Computed values

* HfTaSi [Ima2]: MACE-MPA-0 (machine-learned potential) (remark: without LO-TO splitting) highest zone-center phonon 304 cm⁻¹